Simulation summary

Formula; Symmetry; Case; Theory; Remark; Result
Si₃H₈* + Br* → SiH₃SiH₂SiH₂* + HBr* on the Si-terminated C49-TiSi₂(021) surface (lattice parameters a < c < b); -; -; rev-vdW-DF2; "not checked against measurements; an adsorbate has partly split"; reaction energy (each species adsorbed separately) 1.00 eV
β-Si₃N₄; -; interstitial O atom (Oᵢ), charge +1, spin 1/2, about C1 symmetry, nucleus: N with 1 O at 1.30 Å and 2 Si at 1.80 Å, with the most spin; r2SCAN on HSE06 geometries; in a test radical the isotropic part was over 25% off the all-electron value; "isotropic ¹⁴N hyperfine coupling a 39.4 MHz; axial ¹⁴N hyperfine coupling b (A∥ = a + 2b) 31.3 MHz"
outward diffusion of N at the Ru(0001) surface; -; the most weakly bound atom of an adsorbed layer of 5.2 N atoms/nm² (3 per cell), with the others left on the surface, from its most stable site up to 2.15 Å deep to that on the surface; rev-vdW-DF2 + harmonic transition-state theory; not checked against measurements; "log10 of the rate constant in s⁻¹ (200 °C) 3.6; log10 of the rate constant in s⁻¹ (300 °C) 5.3; log10 of the rate constant in s⁻¹ (400 °C) 6.5"
the first transition state in the aqueous cleavage of the As-O bond of As(OH)2-OAs(OH)2 (a cluster model of the native oxide of a III-V compound of As) by acid hydrolysis with H3O⁺; -; "3 further explicit waters, etchant at 1 mol/L, associative path; at this point: As-O forms"; B3LYP-D4/C-PCM; -; "As-O distance (bond to the leaving group) 1.957 Å; magnitude of the imaginary frequency 86 cm-1; As-O distance (forming bond) 3.080 Å; angle between the forming bond and the bond to the leaving group 165 degrees"
reaction Sc(acac)* + H* → Sc* + Hacac* on Al/Sc-terminated Al3Sc(111); -; Hacac: acetylacetone (enol), acac: acetylacetonate; r2SCAN+rVV10//rev-vdW-DF2; "the same calculation in rev-vdW-DF2 missed its lab check; the saddle is only one stage's, and another may be higher; the barrier may be too low, as DFT didn't follow the whole path; DFT didn't follow the whole path"; activation barrier from the separately adsorbed reactants 3.90 eV
amorphous SiO₂ (4.1 OH per nm²) that has undergone O-H* + MoOF₄ → O-MoOF₃* + HF; -; reaction MoOF3* + H2 → MoHOF2* + HF, surface cell area 1.45 nm², p = 10 Pa; transition-state theory on r2SCAN+rVV10; "not checked against measurements; one patch of a glass that a learned potential made; the slab has a lower form"; "Arrhenius activation energy of the reaction from the adsorbed state (250 °C) 1.69 eV; log10 of the prefactor of the reaction from the adsorbed state in s⁻¹ (250 °C) 9.6; log10 of the rate constant of the reaction from the adsorbed state in s⁻¹ (250 °C) -6.6; log10 of the reverse rate constant in s⁻¹ (250 °C) 9.7; log10 of the reaction probability per collision (250 °C) -18.9"
C2 on O-precovered Mo(110) (10.7 O/nm²); -; 1.12 nm² surface supercell; rev-vdW-DF2; "the layer rearranges into a higher form than its reference, and a lower one may exist; the layer has a lower arrangement that the search missed"; "net Bader charge on the adsorbate -1.24 e; work function change on adsorption 0.06 eV; highest harmonic wavenumber of the adsorbate 1446 cm-1"
dissociation of N(CH₃)₂* into CH₃NCH₂* and H* on N-terminated ε-TaN(101̄1); -; -; harmonic transition-state theory on rev-vdW-DF2; this method missed its lab check on barriers; "log10 of the forward rate constant in s⁻¹ (200 °C) 3.9; log10 of the forward rate constant in s⁻¹ (300 °C) 5.5; log10 of the forward rate constant in s⁻¹ (400 °C) 6.5; log10 of the backward rate constant in s⁻¹ (300 °C, per site at unit coverages) -4.8"
Al; Fm3̄m; cleavage fracture on a (111) plane decorated with W_Al substitutional defects, W coverage 3.63 atoms nm⁻² or 1 per 4 primitive 1×1 cells, no net cell charge, cleavage through a 2.30 Å interlayer gap; RPBE on rescaled r2SCAN geometries; the same calculation in r2SCAN missed its lab check; "change in the relaxed work of separation per W atom (its segregation energy from the crystal to the new surface, negative if it embrittles) 0.58 eV; relative change in the relaxed work of separation (from the pure crystal's) 21.6 %"
hydroxylated monoclinic HfO2(-111), with 2.3 terminal OH and 2.3 bridging OH per nm²; -; "C atom (in C3H7Cl2Si; bonded to 2 H, C and Si) of the adsorbed product of the step O-H* + Si(nPr)Cl3 → O-Si(nPr)Cl2* + HCl, coverage 0.76 per nm²"; HSE06 ΔSCF on r2SCAN+rVV10 geometries; "its lab check passed, but had no case like this; the product may have lower forms"; core-level C 1s binding energy (from the vacuum level of the adsorbate-free surface, calibrated to one measured line) 288.53 eV
La₃Nb₂N₆; I4/mmm; DFT-r2SCAN optimised crystal structure; LAK; -; "product ρλ of resistivity and mean free path (constant mean free path, along a) 25.2 ×10⁻¹⁶ Ω m²; product ρλ of resistivity and mean free path (constant mean free path, along c) 689 ×10⁻¹⁶ Ω m²; product ρλ of resistivity and mean free path (constant mean free path, from the conductivity's mean over directions) 37.1 ×10⁻¹⁶ Ω m²"
N on O's site in amorphous In-Ga-Zn oxide (In:Ga:Zn = 1:1:2); -; at an O site originally bonded to In at 2.04 Å, Zn at 2.07 Å, Zn at 2.10 Å, In at 2.17 Å; HISS; "a learned potential made the glass; not checked against measurements, and a related check on crystals missed; a single hole may be bound too weakly; one site in one model"; "transition level below conduction band (+1/0) 1.31 eV; transition level below conduction band (0/-1) 1.35 eV; transition level above valence band (+1/0) 2.11 eV; transition level above valence band (0/-1) 2.07 eV"
gas-phase ion-pair formation e⁻ + Mg(NH2)(NEtMe) → Mg(NH2)⁻ + NEtMe⁺ (rearranged) + e⁻; -; -; ωB97M-V//ωB97X-D3(BJ); not checked against measurements; thermochemical threshold energy at 0 K 7.13 eV
TiO₂:Al (rutile, 2 Al_Ti + 1 V_O in 8 f.u.); -; lowest arrangement found, (110) film strained 50% of the way to the lattice of SnO2, space group P1; r2SCAN+rVV10; not checked against measurements; "strain energy relative to the stress-free cell 93.1 meV per formula unit; mean in-plane stress (positive if tensile) 12.7 GPa; strain imposed on the film's plane through the basal lattice constant (positive if tensile) 2.35 %; strain imposed on the film's plane through lattice constant c (positive if tensile) 4.19 %"
a free-standing (001) film of 6 cation layers cut from non-polar orthorhombic (Pbcn) ZrO2; -; indexed on a 5.0 × 5.6 × 5.2 Å cell, with 1 H2O taken up on each face per 28 Å² cell; one-shot HSE06 on r2SCAN+rVV10 orbitals and geometries; "the same calculation in r2SCAN+rVV10 missed its lab check; the Pbcn crystal isn't quite a minimum; it may have no barrier to the lower form; only metastable"; surface energy (mean of both faces, relative to the crystal and free H2O at 0 K) 0.8 J/m2
inward diffusion of H at the Cu(110) surface; -; 1.8 H atoms/nm², from its most stable site on the surface to that up to 2.15 Å deep, no tunneling; r2SCAN+rVV10 + harmonic transition-state theory on rescaled rev-vdW-DF2 geometries and vibrations; -; "log10 of the rate constant in s⁻¹ (200 °C) 2.2; log10 of the rate constant in s⁻¹ (300 °C) 4.1; log10 of the rate constant in s⁻¹ (400 °C) 5.4"
solid In2(C2H6NO)2(Me)4 (C2H6NO has SMILES CN(C)[O-]); -; P21/c molecular solid, 2 f.u. in each primitive cell, hypothetical packing borrowed from the analogous gallium compound; r2SCAN-D4//rev-vdW-DF2; "the same calculation in rev-vdW-DF2 missed its lab check on differences between like compounds; melting and decomposition are ignored; this method overstates metal-organics' vapor pressures, on average over tenfold; the real compound may be bridged, and far less volatile"; "log10 of the vapor pressure in Pa (25 °C) 0.2; log10 of the vapor pressure in Pa (75 °C) 2.6; log10 of the vapor pressure in Pa (125 °C) 4.4; sublimation temperature at a vapor pressure of 1 Torr 336 K"
amorphous mixed oxide of indium, gallium and zinc in the atomic proportions 1:4:1; -; "O atom (neighbours Zn at 1.98 Å (which has 4 O), Zn at 1.98 Å (5 O), Ga at 2.13 Å (5 O), In at 2.24 Å (5 O); 3.35 Å from the defect) at an O vacancy (charge +1; the missing O was bonded to 1 In, 1 Ga and 1 Zn; nearest metals Ga at 1.7 Å, In at 2.0 Å, Zn at 2.5 Å, Ga at 3.2 Å and Ga at 3.5 Å)"; HSE06 on r2SCAN geometries; "not checked against measurements; a learned potential made the glass; this form is never the stable one in HSE06"; "isotropic ¹⁷O hyperfine coupling -45.7 MHz; principal ¹⁷O hyperfine value (smallest in size) -32.7 MHz; principal ¹⁷O hyperfine value (middle in size) -32.7 MHz; principal ¹⁷O hyperfine value (largest in size) -71.5 MHz"
HNMe2 adsorbed on Si0.5Ge0.5(100)-(2×1), with one H on each dimer atom; -; 0.82 intact molecules per nm²; r2SCAN+rVV10; one random arrangement of the alloy; "deformation energy of the surface 0.01 eV; deformation energy of the adsorbate 0.00 eV; interaction energy of the deformed adsorbate and surface -0.34 eV; nonlocal dispersion term of the adsorption energy -0.17 eV"
the reaction Mo(NH)Cl* + H* → Mo(NH)* + HCl* on Mo/N-terminated β-Mo2N(001); -; -; harmonic transition-state theory on r2SCAN+rVV10//rev-vdW-DF2; "the same calculation in rev-vdW-DF2 missed its lab check on barriers; the program warned about an electronic state; probably too high; only an estimate, as no saddle converged"; "log10 of the forward rate constant in s⁻¹ (200 °C, per site at unit coverages) -18.9; log10 of the forward rate constant in s⁻¹ (300 °C, per site at unit coverages) -13.0; log10 of the forward rate constant in s⁻¹ (400 °C, per site at unit coverages) -8.9; log10 of the backward rate constant in s⁻¹ (300 °C, per site at unit coverages) 12.3"
an extra In atom in amorphous InGaZnO4; -; charge +3, Fermi level at mid-gap, mean over cells' lowest sites; HSE06 on r2SCAN geometries; "not checked against measurements; a learned potential made the glass"; solution energy (against a free In atom) -5.49 eV
freestanding (1̄11)-oriented monoclinic HfO₂ (P21/c) thin film with a thickness of 6 cation layers; -; bare, doped with 1 Zr for Hf per 44 Å² cell, dopants in the outermost cation layer; one-shot HSE06 on r2SCAN+rVV10 orbitals and geometries; the same calculation in r2SCAN+rVV10 missed its lab check; segregation energy from the film's middle (negative if favorable) -0.117 eV per Zr
amorphous ternary oxide containing indium and gallium in a mole ratio of 1 to 2; -; "O atom (neighbours Ga at 1.81 Å (which has 4 O), Ga at 1.91 Å (4 O), In at 2.14 Å (5 O); 2.56 Å from the defect) at an O vacancy holding one H (charge +1; as H on metal; the missing O was bonded to 1 In and 2 Ga; nearest metals Ga at 1.9 Å, Ga at 2.0 Å, In at 2.3 Å, In at 3.3 Å and Ga at 3.5 Å)"; r2SCAN ΔSCF; "not checked against measurements; a learned potential made the glass; without the cell's charged background, about 0.2 eV higher per unit of positive charge"; core-level O 1s binding-energy shift (relative to its element's mean in the defect-free film) 0.33 eV
4H-SiC; P6₃mc; Zn replacing C (ZnC), 4H, C(h) site, q = -1, S = 1/2; DFT (r2SCAN); rough, as its electronic state depends on the k-points; "distance from Zn to Si (the 3 nearest Si) 2.11 Å; stretching force constant between Zn and Si (the 3 nearest Si) 14.9 eV/Å²; distance from Zn to Si (the 4th nearest Si) 2.14 Å; stretching force constant between Zn and Si (the 4th nearest Si) 12.3 eV/Å²"
gas-phase silyl group transfer between Al(CH₃)₂Cl and Si₂H₆ producing Al(SiH₃)(CH₃)₂ and SiH₃Cl; -; -; transition-state theory with Eckart tunneling on ωB97M-V//ωB97X-D3(BJ); not checked against measurements; "log10 of the rate constant in cm³ molecule⁻¹ s⁻¹ (100 °C, high-pressure limit) -34.9; log10 of the rate constant in cm³ molecule⁻¹ s⁻¹ (200 °C, high-pressure limit) -30.6; log10 of the rate constant in cm³ molecule⁻¹ s⁻¹ (300 °C, high-pressure limit) -27.7; log10 of the rate constant in cm³ molecule⁻¹ s⁻¹ (400 °C, high-pressure limit) -25.7"
Ge(100)-(2×1) with the dangling bond of each dimer atom saturated by H; -; "band of the rock of CH2 bonded to C and N (mixed with the rock of CH3 bonded to C; the lower in wavenumber of 2 such; 2 modes per cell) at the reacting site after the step Ge-H* + Hf(NEtMe)4 → Ge-Hf(NEtMe)3* + HNEtMe, 1.3 nm² supercell"; rev-vdW-DF2; the product may have lower forms; harmonic wavenumber (intensity-weighted mean) 780 cm-1
Si₃₂P₄O₇₄ model of phosphosilicate glass with one phosphorus atom per eight silicon atoms; -; reaction P-O + HCl → P-Cl + H-O of one molecule with one P-O bond, post-reaction structure for one scissile bond (1.6 Å, chosen for a low TS), attacked P center bound to 4 O, leaving-group O to 2 P at 133° to the scissile bond; r2SCAN+rVV10; the glass is a bond-switching model; "distance from the attacked P to the leaving O 2.85 Å; distance from the attacked P to the molecule's Cl 1.99 Å; distance from the molecule's Cl to the transferred H 3.14 Å; distance from the leaving O to the transferred H 1.01 Å"
sphalerite (ZnS); -; Cl replacing S (ClS), most stable geometry for each charge state; hybrid DFT (HSE06); not checked against measurements; "relaxation volume (charge +1, Fermi level at the valence band top) 8.8 Å³; relaxation volume (charge +1, Fermi level at the conduction band bottom) 18.9 Å³; slope of the formation energy with tensile biaxial strain in the (001) plane (charge +1, Fermi level at the valence band top) -34 meV/%; slope of the formation energy with tensile strain under uniaxial stress along [110] (charge +1, Fermi level at the valence band top) -17 meV/%"
WC; P6̄m2; Mg diffusing by the vacancy mechanism, substitutional on the W site, paired with V_W; DFT (r2SCAN); "not checked against measurements; may not be converged with the cell's size"; solute-vacancy binding energy (positive if they attract) 0.71 eV
gas-phase reaction HfCpCl3 + SiH3OSiOSiH3 → Hf(SiCl(OSiH3)2)CpCl2; -; "second reactant: a molecular model of a twofold Si, which is a silylene; surface modeled: silica"; PBE0-D3(BJ)//ωB97X-D3(BJ); "not checked against measurements; another of the model's groups binds in the highest saddle, which may lie too low"; transition-state enthalpy at 298 K (relative to the separated reactants, singlet path, step 2 of 2) -70.3 kJ/mol
VO₂(H₂O)₄+ + HF = VOF(OH)(H₂O)₃+ + H₂O (aqueous); -; -; DLPNO-CCSD(T)/CBS//B3LYP-D4 plus ωB97M-V/SMD solvation with no outer waters; not checked against measurements, and ωB97M-V/SMD's mean absolute error on binding constants is 8.1 log units; log10 of the equilibrium constant at 25 °C -1.5
aqueous conversion of [In(NO3)2(H2O)4]⁺ (octahedral, singlet, ligand bound by 2 O) to [In(NO3)2(H2O)4]⁺ (pentagonal bipyramidal, singlet, ligand bound by 3 O); -; ligand, in any protonation state: nitrate; LC-ωPBE-D3(BJ)/SMD//B3LYP-D4 with no outer waters; not checked against measurements; standard Gibbs energy change at 25 °C -6.5 kJ/mol